Calculated properties

1. AlCl3 adsorbed on amorphous Si3N4 with 4.3 F and 4.3 NH per nm², coverage 0.86 per nm², intact: RPA@PBEsol//r2SCAN+rVV10 (remark: not checked against measurements; one small patch, and a learned potential made the glass; counts from the monomer, though the vapour can be largely dimers; the surface is metastable, as it has a lower form) ΔE_ads (negative means binding) -1.54 eV